Calculated properties

With HSE06+D3(BJ)//r2SCAN+rVV10, we obtain for the In_4 cluster on a 1T-SnS2 monolayer (unreacted with the surface) (remark: the same calculation in r2SCAN+rVV10 missed its lab check; the program warned about an electronic state) an energy of the heaped or upright form less the flat-lying form of 0.28 eV.

Calculations on the N penetration TS at ScSi(010) (Sc-terminated) (axes c < a < b, the most weakly bound atom of an adsorbed layer of 5.2 N atoms/nm² (3 per cell), with the others left on the surface, between its most stable site up to 2.15 Å deep and that 2.15 to 4.3 Å deep) with rev-vdW-DF2 yield a height of N above the clean surface's top atoms of -2.84 Å, a distance from N to the nearest Si of 1.74 Å, a distance from N to the nearest Sc of 2.01 Å, a distance from N to the nearest other N of the layer of 3.67 Å and a Bader charge of N of -1.90 e.

With rev-vdW-DF2, we obtain for the band of the rock of CH3 bonded to Si (mixed with the wag of SiH2 bonded to C and Ge; 2 modes per cell) at the reacting site after the step SiH3CH3(g) → SiH2CH3* + H* (at two bonded surface atoms (bare Ge and bare Ge)) on Si(110) slab with H atoms on the remaining surface sites (1.3 nm² cell) (remark: the product may have lower forms) a harmonic wavenumber (intensity-weighted mean) of 845 cm-1.

With PBEsol, we obtain for Hf0.5Zr0.5O2 (polar orthorhombic Pca2₁) doped with Be on 3.12% of the cation sublattice and charge-balanced by vacancies on 1.56% of O sites ((111) film at 0% biaxial strain, one quasi-random Zr16Hf15BeO63 cell, lowest unconstrained path found for polarization reversal in 32 formula units) (remark: not checked against measurements) a switching barrier of 28.5 meV per formula unit.

With PBE0-D3(BJ)//ωB97X-D3(BJ), we obtain for the vapor-phase ligand metathesis of SiHCl(CH2CH3)2 with Zn(C2H5)2 giving SiH(CH2CH3)3 and Zn(C2H5)Cl (remark: not checked against measurements) a reaction enthalpy at 298 K of -60.0 kJ/mol.

With r²SCAN, we obtain for InAs (F-43m) with Hg on 3.12% of the In sites (5.6×10²⁰ cm⁻³) (periodic array of neutral dopants, at the undoped r2SCAN+rVV10 lattice, no spin-orbit coupling) (remark: not checked against measurements) a Fermi level below the valence band edge of 0.171 eV and a Fermi level below the conduction band edge of 0.234 eV.

Calculations on the aqueous cleavage of the Sc-O bond of Sc(OH)F(H2O)-OSc(OH)2(H2O) (a cluster model of Sc2O3) by HF2⁻ (3 further explicit waters, etchant at 1 mol/L, a path on which the metal first binds the new group) with ωB97M-V/SMD//B3LYP-D4 (remark: this method missed its lab check; includes the metal's uptake of water; the metal may hold too few waters; forms with a further bridge, which can be much lower, were left out) yield a Gibbs energy of the fourth transition state relative to the separated reactants (Sc-O breaks, 25 °C) of -102.2 kJ/mol and a Gibbs energy of the product complex relative to the separated reactants (25 °C) of -131.1 kJ/mol.

With r2SCAN + a Boltzmann size-effect model, we obtain for LiIr3 (Imm2) ((001) top surface, current along [100], single crystal with fully diffuse surfaces) (remark: not checked against measurements; its bulk resistivity comes from a calculation that missed its lab check) a thin-film resistivity at 295 K (5 nm thick) of 11.2 μΩ cm, a thin-film resistivity at 295 K (10 nm thick) of 10.2 μΩ cm and a thin-film resistivity at 295 K (20 nm thick) of 9.57 μΩ cm.

Calculations on the reactant complex of the gas-phase protolysis Pt(OH)Cl(CO)2 + H2O → Pt(OH)2(CO)2 + HCl (singlet) with PBE0-D3(BJ)//ωB97X-D3(BJ) (remark: not checked against measurements) yield an enthalpy at 298 K relative to the separated reactants of -30.5 kJ/mol.

Calculations on vanadium replacing hafnium in 1T-HfS2 with r2SCAN+rVV10 with HSE06 band edges (remark: less sure for a partly filled d or f shell; a lower state may be missing; this method missed its lab check) yield a transition level above valence band (-1/-2) of 1.50 eV and a transition level below conduction band (-1/-2) of 0.35 eV.

Calculations on an antiparallel bilayer of CdI2-type ZnBr2 on PtSe2 in AbC CbA stacking (sites lettered from the bottom, anions in capitals, strained to a common lattice) with r2SCAN+rVV10 (remark: not checked against measurements) yield an energy relative to AbC AcB stacking of 59.07 meV per unit cell, an interlayer spacing between the facing atomic planes of 3.859 Å and an electrostatic potential step (vacuum above minus below) of 83.4 mV.

With r2SCAN+rVV10//rev-vdW-DF2, we obtain for the reaction Ir(MeCp)(cod)* → Ir(MeCp)* + cod* on Ir(100) (cod: 1,5-cyclooctadiene) (remark: this method puts whole depositions too far uphill) a reaction energy (each species adsorbed separately) of -3.88 eV.

Calculations on an O atom (neighbours Zn at 1.86 Å (which has 2 O), Zn at 2.01 Å (4 O), Zn at 2.01 Å (4 O), In at 2.15 Å (5 O); 3.23 Å from the defect) at interstitial H (charge -1; as H on metal; nearest metals Zn at 1.7 Å, Zn at 1.7 Å, Zn at 1.9 Å, Zn at 3.1 Å and Zn at 3.2 Å) in In-Zn-O in the amorphous phase (In:Zn at. ratio 1:5) with r²SCAN (remark: not checked against measurements; a learned potential made the glass; usually not the lowest form at this charge; without the cell's charged background, about 0.2 eV higher per unit of positive charge; with the core hole its sign may differ) yield an initial-state O 1s binding-energy shift (relative to its element's mean in the defect-free film) of 0.47 eV and an initial-state O 1s binding-energy shift (relative to the same atom without the defect) of 0.46 eV.

Calculations on niobium replacing germanium in ordered GeSe0.75S0.25 (No. 2) (an ordered alloy, on the 2i site with 1 S + 2 Se neighbours at a mean 2.53 Å) with HSE06 yield a zero phonon line (electron capture at charge +1) of 0.88 eV, a relaxation energy (electron capture at charge +1) of 0.57 eV and a classical barrier to nonradiative capture (electron capture at charge +1) of 0.04 eV.

Calculations on the reactant complex of the gas-phase protolysis Ta(OH)3Cl2 + H2O → Ta(OH)4Cl + HCl (singlet) with ωB97X-D3(BJ) yield a H-Cl distance (bond that the reaction forms) of 2.48 Å and a H-Cl Mayer bond order (bond that the reaction forms) of 0.04.

With DD-r2SCAN, we obtain for mercury replacing aluminum in sapphire (Al2O3) (net spin 2 μB at charge +1 and 1 μB at charge 0) (remark: such values missed their lab check) a relaxation energy (charge +1, from the geometry of charge 0) of 1.06 eV, a Huang Rhys factor (charge +1, from the geometry of charge 0) of 22, an effective phonon energy (charge +1, along the +1/0 configuration coordinate) of 37 meV, a relaxation energy (charge 0, from the geometry of charge +1) of 1.15 eV, a Huang Rhys factor (charge 0, from the geometry of charge +1) of 24 and an effective phonon energy (charge 0, along the +1/0 configuration coordinate) of 37 meV.